- alpha-quartz SiO2 (space group P3_221), Al–Na complex (Al_Si–Na_i), charge -1, spin 1/2, about C1 symmetry, nucleus: Na with 6 O at 2.19 to 2.43 Å, part of the defect, 2.7 Å from the atom with the most spin: PBEsol on HSE06 geometries (remark: this charge is never the stable one; the isotropic part lacks core polarization) isotropic ²³Na hyperfine coupling a 14.7 MHz, axial ²³Na hyperfine coupling b (A∥ = a + 2b) 0.42 MHz